| formula | space group | theory | shear modulus [GPa] | Young's modulus [GPa] |
|---|---|---|---|---|
| Ti2FeCo5 | P4/mmm | r²SCAN | 82 | 213 |
| GaAlP2 | Pna21 | r²SCAN | 53 | 133 |
| NiTi7O16 | P-1 | r²SCAN | 97 | 254 |
| FrRu2P2 | I4/mmm | r²SCAN | 34 | 86 |